Calculated properties

Within r²SCAN, a freestanding 0.97-nm-diameter nanowire oriented along the [100] direction of PdSi [Pnma, orthorhombic] (periodic Pd14Si14 cell of 28 atoms, current parallel to the wire, at 300 K) (remark: not checked against measurements; partly reconstructed from the ideal cut) is found to have a G_ball (ΔE_F = -0.2 eV) of 2.27 G₀, a G_ball (ΔE_F = -0.1 eV) of 3.44 G₀, a G_ball (ΔE_F = +0.1 eV) of 3.01 G₀ and a G_ball (ΔE_F = +0.2 eV) of 3.49 G₀. Within PBEsol on rescaled r2SCAN geometries, a freestanding 0.47-nm-diameter nanowire oriented along the [100] direction of HfSi2 [Cmcm, orthorhombic] (periodic HfSi3 cell of 4 atoms, current parallel to the wire, at 300 K) (remark: not checked against measurements) is found to have a Sharvin conductance of 2.05 G₀, a G_ballistic/A of 0.909 ×10¹⁵ S/m², a per-area ballistic conductance ratio (G/A)/(G/A)_bulk of 2.42, a fraction of bulk conductivity at the same constant scattering time of 3.00 and a majority-spin fraction of the ballistic conductance of 51 %. A freestanding 1.26-nm-diameter nanowire oriented along the [111] direction of AlSc [Pm-3m, cubic] (periodic Al19Sc19 cell of 38 atoms, current parallel to the wire, at 300 K) was studied in PBEsol on rescaled r2SCAN geometries (remark: not checked against measurements; partly reconstructed from the ideal cut; functionals differ widely on its moments), where its Sharvin conductance equals 5.60 G₀, its G_ballistic/A equals 0.353 ×10¹⁵ S/m², its per-area ballistic conductance ratio (G/A)/(G/A)_bulk equals 0.941 and its fraction of bulk conductivity at the same constant scattering time equals 0.295. A freestanding 1.34-nm-diameter nanowire oriented along the [100] direction of Al3Ru2 [I4/mmm, tetragonal] (periodic Al19Ru13 cell of 32 atoms, current parallel to the wire, at 300 K) was studied in r²SCAN (remark: not checked against measurements; magnetic here, unlike the bulk, perhaps spuriously; its moments gain little, and may vanish with more k-points; another spin state competes), where its G_ball (ΔE_F = -0.2 eV) equals 12.0 G₀, its G_ball (ΔE_F = -0.1 eV) equals 12.9 G₀, its G_ball (ΔE_F = +0.1 eV) equals 11.1 G₀ and its G_ball (ΔE_F = +0.2 eV) equals 11.9 G₀. A freestanding 0.63-nm-diameter nanowire oriented along the [111] direction of TiN [Fm-3m, cubic] (periodic Ti12N12 cell of 24 atoms, current parallel to the wire, at 300 K) was studied in RPBE on rescaled r2SCAN geometries (remark: not checked against measurements), where its G_ball (ΔE_F = -0.2 eV) equals 0.903 G₀, its G_ball (ΔE_F = -0.1 eV) equals 1.14 G₀, its G_ball (ΔE_F = +0.1 eV) equals 2.08 G₀ and its G_ball (ΔE_F = +0.2 eV) equals 1.65 G₀. Within PBEsol on rescaled r2SCAN geometries, a freestanding 2.29-nm-diameter nanowire oriented along the [110] direction of Ag [Fm-3m, cubic] (periodic cell of 69 atoms, current parallel to the wire, at 300 K) (remark: not checked against measurements) is found to have a G_ball (ΔE_F = -0.2 eV) of 44.9 G₀, a G_ball (ΔE_F = -0.1 eV) of 45.8 G₀, a G_ball (ΔE_F = +0.1 eV) of 47.6 G₀ and a G_ball (ΔE_F = +0.2 eV) of 47.1 G₀. A free-standing 0.44 nm diameter [110] nanowire of RhSi [P213] (8 atoms per repeat, as Rh4Si4, 300 K, current along the wire) was studied in r²SCAN (remark: not checked against measurements; partly reconstructed from the ideal cut; magnetic here, unlike the bulk, perhaps spuriously; another spin state competes; another spin state is nearly tied, and may conduct very differently), where its G_ball (ΔE_F = -0.1 eV) equals 1.37 G₀. A free-standing 1.52 nm diameter [100] nanowire of OsSi [Pm-3m] (42 atoms per repeat, as Os21Si21, 300 K, current along the wire) was studied in PBEsol on rescaled r2SCAN geometries (remark: not checked against measurements), where its Sharvin conductance equals 15.1 G₀, its G_ballistic/A equals 0.647 ×10¹⁵ S/m², its per-area ballistic conductance ratio (G/A)/(G/A)_bulk equals 1.46 and its fraction of bulk conductivity at the same constant scattering time equals 0.633. Within r²SCAN, a free-standing 0.42 nm diameter [100] nanowire of Nb3Al [Pm-3n] (4 atoms per repeat, as AlNb3, 300 K, current along the wire) (remark: not checked against measurements; gapped, so only thermal carriers conduct and the value is very unsure; another spin state competes) is found to have a Sharvin conductance of 0.0008 G₀, a G_ballistic/A of 0.0005 ×10¹⁵ S/m², a per-area ballistic conductance ratio (G/A)/(G/A)_bulk of 0.0005 and a fraction of bulk conductivity at the same constant scattering time of 0.0003. A freestanding 1.91-nm-diameter nanowire oriented along the [110] direction of AlCo [Pm-3m, cubic] (periodic Al51Co51 cell of 102 atoms, current parallel to the wire, at 300 K) was studied in RPBE on rescaled PBEsol geometries (remark: not checked against measurements; the k-mesh may miscount a channel), where its G_ball (ΔE_F = -0.2 eV) equals 13.4 G₀, its G_ball (ΔE_F = -0.1 eV) equals 13.0 G₀, its G_ball (ΔE_F = +0.1 eV) equals 11.9 G₀ and its G_ball (ΔE_F = +0.2 eV) equals 12.6 G₀. A freestanding 0.87-nm-diameter nanowire oriented along the [0001] direction of TaSi2 [P6222, hexagonal] (periodic Ta9Si18 cell of 27 atoms, current parallel to the wire, at 300 K) was studied in r²SCAN (remark: not checked against measurements; partly reconstructed from the ideal cut; magnetic here, unlike the bulk, perhaps spuriously), where its G_ball (ΔE_F = -0.2 eV) equals 1.80 G₀, its G_ball (ΔE_F = -0.1 eV) equals 1.88 G₀, its G_ball (ΔE_F = +0.1 eV) equals 1.27 G₀ and its G_ball (ΔE_F = +0.2 eV) equals 1.68 G₀. Within PBEsol on rescaled r2SCAN geometries, a freestanding 0.78-nm-diameter nanowire oriented along the [100] direction of Mo3Si [Pm-3n, cubic] (periodic Mo12Si4 cell of 16 atoms, current parallel to the wire, at 300 K) (remark: not checked against measurements) is found to have a Sharvin conductance of 6.67 G₀, a G_ballistic/A of 1.09 ×10¹⁵ S/m², a per-area ballistic conductance ratio (G/A)/(G/A)_bulk of 1.35, a fraction of bulk conductivity at the same constant scattering time of 0.717 and a majority-spin fraction of the ballistic conductance of 44 %.